## electron attachment to an isolated CF3SF5 molecule with dissociation into neutral SF5 and the CF3⁻ anion, parent molecule: trifluoromethylsulfur pentafluoride
ωB97M-V//ωB97X-D3(BJ) results
remark: not checked against measurements
thermochemical threshold energy at 0 K: 0.97 eV

## the gas-phase dissociative ionization e⁻ + GaMeCl2 → GaMeCl + Cl⁺ + 2 e⁻
B2GP-PLYP-D3(BJ)//ωB97X-D3(BJ) results
remark: not checked against measurements
thermochemical threshold energy at 0 K: 17.25 eV

## EI fragmentation Bi(SH)2 + e⁻ → [SH]⁺ + Bi(SH) + 2e⁻ (gas phase)
ωB97M-V//ωB97X-D3(BJ) results
remark: not checked against measurements
thermochemical threshold energy at 0 K: 12.38 eV

## dissociative electron ionisation of an isolated SnH2Cl molecule giving neutral SnH2, Cl⁺ and 2 outgoing electrons
B2GP-PLYP-D3(BJ)//ωB97X-D3(BJ) results
remark: not checked against measurements
thermochemical threshold energy at 0 K: 15.68 eV

## gas-phase ion-pair formation e⁻ + HfEtCl2 → HfCl2⁻ + C2H5⁺ + e⁻
CCSD(T)//ωB97X-D3(BJ) results
remark: not checked against measurements
thermochemical threshold energy at 0 K: 9.57 eV

## gas-phase dissociative ionization e⁻ + Cu(NHMe) → Cu⁺ + NHMe + 2 e⁻
ωB97M-V//ωB97X-D3(BJ) results
remark: not checked against measurements
thermochemical threshold energy at 0 K: 9.85 eV

## electron attachment to an isolated Si2H3 molecule with dissociation into neutral SiH2 and the SiH⁻ anion, parent molecule: disilenyl radical
B2GP-PLYP-D3(BJ)//ωB97X-D3(BJ) results
remark: not checked against measurements
thermochemical threshold energy at 0 K: 1.32 eV

## dissociative electron ionisation of an isolated RuCl2Br molecule giving neutral RuClBr, Cl⁺ and 2 outgoing electrons
ωB97M-V//ωB97X-D3(BJ) results
remark: not checked against measurements
thermochemical threshold energy at 0 K: 15.36 eV